With PET-MAD, we obtain for the (001) KPdSn3 surface (space group I4mm) a machine learning force field (MLFF) energy of nondissociative CO2 adsorption at MLFF-relaxed geometries of -0.80 eV.